Relaxed structures from a DFT study of the reaction SiH3CH3* → SiH2CH3* + H* on Si-terminated C54-TiSi2(111) precovered with 15.4 F per nm²

They can include metastable forms and reference structures, such as a clean host or a free molecule. Learned potentials proposed many of the starting structures, and made any amorphous part.

A slab (F21Si48Ti24), relaxed in rev-vdW-DF2 with the first 30 atoms held:
93
Lattice="11.8869 0 0 -3.2621 11.4608 0 0 0 25" pbc="T T F"
Si 0.07 2.651 6
Si 6.014 2.651 6
Si 2.945 6.471 6
Si 8.889 6.471 6
Si -0.123 10.292 6
Si 5.82 10.292 6
Si 3.042 1.896 6.934
Si 8.986 1.896 6.934
Si -0.026 5.716 6.934
Si 5.917 5.716 6.934
Si 2.849 9.536 6.934
Si 8.792 9.536 6.934
Ti 5.072 0.384 7.256
Ti 11.016 0.384 7.256
Ti 2.004 4.204 7.256
Ti 7.947 4.204 7.256
Ti -1.065 8.024 7.256
Ti 4.879 8.024 7.256
Ti -0.968 3.448 8.19
Ti 4.975 3.448 8.19
Ti 1.907 7.269 8.19
Ti 7.85 7.269 8.19
Ti -1.162 11.089 8.19
Ti 4.782 11.089 8.19
Si 1.062 1.936 8.512
Si 7.005 1.936 8.512
Si 3.937 5.757 8.512
Si 9.88 5.757 8.512
Si 0.868 9.577 8.512
Si 6.812 9.577 8.512
Si 4.019 1.201 9.41
Si 9.94 1.18 9.43
Si 6.866 5.042 9.403
Si 3.799 8.791 9.442
Si -2.107 8.855 9.411
Si 0.971 5.003 9.45
Si 2.924 3.427 9.664
Si 8.812 3.46 9.672
Si -0.143 7.242 9.67
Si 5.785 7.286 9.725
Si 2.685 11.096 9.672
Si 8.638 11.1 9.699
Si 8.798 6.554 10.572
Si -0.034 2.674 10.731
Si 5.956 2.683 10.67
Si 2.823 6.431 10.747
Si -0.194 10.296 10.698
Si 5.735 10.298 10.751
Ti 1.984 1.155 10.941
Ti 7.982 1.155 11.044
Ti -1.116 5.022 10.964
Ti 4.922 4.992 11.027
Ti 7.788 8.856 11.001
Ti 1.813 8.735 11.052
Ti -1.198 8.015 11.837
Ti 4.893 0.4 11.899
Ti 1.897 4.139 11.876
Ti 7.779 4.251 11.885
Ti 10.832 0.326 11.971
Si 3.909 2.669 12.037
Ti 4.701 7.891 11.983
Si 9.892 2.81 12.094
Si 7.013 6.622 12.109
Si 3.724 10.355 12.07
Si -2.138 10.398 12.18
Si 0.744 6.368 12.287
Si 9.506 5.758 13.207
F 1.883 8.762 13.329
F 7.993 1.218 13.371
Si 1.41 1.677 13.369
Si 7.098 9.207 13.423
F 4.96 4.966 13.457
Si 6.403 1.711 13.602
F 6.925 3.352 13.576
F 3.684 6.986 13.616
F 9.719 7.409 13.587
Si 0.304 9.24 13.637
F 0.784 10.896 13.578
F 10.011 2.824 13.726
F 1.042 3.307 13.672
Si 3.335 5.312 13.658
F 3.809 10.382 13.715
F 6.732 10.838 13.715
F -0.096 1.109 13.814
F 5.575 8.614 13.826
F 0.772 6.512 13.949
F -1.955 10.415 13.853
F 2.296 1.398 14.668
F 9.816 5.257 14.693
F 7.841 8.835 14.783
F 6.184 1.549 15.171
F 3.131 5.087 15.221
F 0.166 9.072 15.21
